Calculated properties

compound & symmetry & theory & g(EF) [per eV per atom] \\
\hline
Cr5Rh6Zn & Immm & r²SCAN & 0.92 \\
Pd3Ga2 & R-3m & r²SCAN & 0.18 \\
GaSnBi2 & P4/mmm & r²SCAN+rVV10 & 0.52 \\
AgZn4Ga4 & I4/mmm & r²SCAN & 0.29 \\
HfTa2Se6 & C2/m & r²SCAN+rVV10 & 0.51 \\
MnNi5Zn2 & I4/mmm & r²SCAN & 0.54 \\
Mg6Ag2Zn & Immm & r²SCAN & 0.29 \\
BaLaIn & P4/nmm & r²SCAN & 0.80 \\
Sn4Te3Se & P2/c & r²SCAN+rVV10 & 0.004 \\
Y3Co4Ga4 & I-43m & r²SCAN & 0.66 \\
NbCrP & Pnma & r²SCAN & 0.36 \\
Zr2MoB2 & P4/mbm & r²SCAN & 0.52 \\
Ce2Fe12P7 & P-6 & r²SCAN & 0.25 \\
Cu7Ag & P-1 & r²SCAN & 0.28 \\
YInSn & P3m1 & r²SCAN & 0.088 \\
SrCaAl2 & Amm2 & r²SCAN & 0.64 \\
Au2Ga & Cmc21 & r²SCAN & 0.16 \\
Eu2Rh3Ga9 & Cmcm & r²SCAN & 0.53 \\
Sr5Al5Si & P-6m2 & r²SCAN & 0.36 \\
Sc4IrAl3 & Pmmm & r²SCAN & 0.28 \\
YNi4Ga & Cmmm & r²SCAN & 0.47 \\
Mg7Ga5Sn & Imm2 & r²SCAN & 0.40 \\
Ba2MnInSe5 & Cmc21 & r²SCAN+rVV10 & 0.29 \\
Mg3MnNi2 & Fd-3m & r²SCAN & 0.55 \\
Cu6TiNbS8 & P-4m2 & r²SCAN & 0.62 \\
Rh2Pd & P-3m1 & r²SCAN & 1.63 \\
Sr3CaPt2 & C2/m & r²SCAN & 0.33 \\
SrCaFeO4 & I4mm & r²SCAN+U & 0.087 \\
YNiIrGe2 & P4/nmm & r²SCAN & 0.34 \\
Hf3V2Ga6 & Pmmn & r²SCAN & 0.41 \\
SrRh2SiP & I4mm & r²SCAN & 0.49 \\
Zr3NiIr2Zn2Al & Amm2 & r²SCAN & 0.75 \\